Task: estimate the PBE+D3(BJ) result for a sheet of ordered Hf0.5Zr0.5S2 [C2/m, no. 12] (2 ML).
Answer: valence band maximum below the vacuum level 6.35 eV

Task: estimate the DFT (PBEsol) result for a (100) slab of CoPtGeSi [P21, no. 4] (4.8-Å-thick slab).
Answer: average nearest-neighbor distance 2.361 Å, z_max − z_min of the slab's atomic positions 3.124 Å and shortest interatomic distance d_min 2.330 Å

Q: What does DFT (PBE) give for NaGa3 [Fm-3m, no. 225]?
A: The heat of formation is -0.01 eV/atom.

Task: estimate the SCAN result for a (001) slab of elemental silicon-I (9.6-Å-thick slab passivated with hydrogen).
Answer: CBM depth below vacuum 3.75 eV

Task: estimate the DFT (PBE) result for IrPtAg2 [Pmm2].
Answer: mass per unit volume 15.47 g/cc, average nearest-neighbor distance 2.758 Å, average bond length from Ir to its 12 closest atoms 2.839 Å and average bond length from Pt to its 12 closest atoms 2.843 Å

Task: estimate the PET-MAD-S 1.6 (machine-learned potential) result for InGaAlAs3 [Imm2, no. 44].
Answer: Voigt–Reuss–Hill shear modulus 34.68 GPa and Hill-averaged Young's modulus 87.93 GPa

Q: What does PET-OMat-S (machine-learned potential) give for a neutral native Al interstitial (Al_i) in ordered Ga0.5Al0.5P [Pmn21, no. 31] (32-atom supercell, referenced to the pure elements)?
A: The ΔE_f is 3.30 eV.

Q: What does PET-MAD-S 1.6 (machine-learned potential) give for a neutral native Te interstitial (Te_i) in GST-124 (GeSb2Te4) [R3m, no. 160] (28-atom supercell, referenced to the pure elements) (remark: doubtful: it includes the strain energy of another functional's geometry)?
A: The ΔE_f is 2.12 eV.

Q: What does DFT (PBEsol) give for In at the Ge position (InGe) (site 1 of 2) in HfZrGe2O8 [I-4m2, no. 119] (sublattice concentration 1/6)?
A: The substitutional energy is 4.19 eV.

Task: estimate the DFT-LDA result for a sheet of chromium silicon tritelluride (CrSiTe3) [R-3, no. 148] (layer count 1).
Answer: CBM depth below vacuum 4.81 eV

Q: What does DFT (PBE) give for a (11-20) film of ordered Cd0.5Zn0.5Te (approx. thickness: 9 Å, orientation: {110} (parent cubic basis), substitution: Se for outermost Te)?
A: The calculated lowest direct band-gap energy E_dir is 1.490 eV.

Q: What does AM05 give for dinickel silicide (Ni2Si) [P-62m, no. 189]?
A: The heat of formation is -0.67 eV/atom.
As measured, Ni2Si (anti-PbCl2 type, low-temperature form, Pnma) has a formation enthalpy of -132 kJ/mol, or -0.455 eV/atom (298 K).

Q: What does WC give for the (0001) surface of SiGe [R-3m] (6.4 Å film, hydrogen-capped)?
A: The calculated energy gap is 1.51 eV.
In experiments on Si0.5Ge0.5 (alloy, amorphous), the optical gap is 1.45 eV (film, hydrogenated a-Si,Ge:H, about 50 at.% Ge, glow discharge, Tauc plot).

Task: estimate the SCAN result for a neutral Mo vacancy (12-fold site) in Mo5As4 [I4/m] (27-atom cell).
Answer: DOS near E_F (about ±0.4 eV) 0.531 states/eV per atom

Task: estimate the HSE06@PBE result for a sheet of orthorhombic antimony(III) selenide [Pnma, no. 62] (layer count 1).
Answer: CBM depth below vacuum 4.16 eV
Measurements on Sb2Se3 (Pnma) find an electron affinity of 4.15 eV.

Q: What does HSE06@PBE give for a (110) slab of ordered Ge0.5Si0.5O2 [I41md, no. 109] (6.5-Å-thick slab)?
A: The valence band maximum below the vacuum level is 9.87 eV.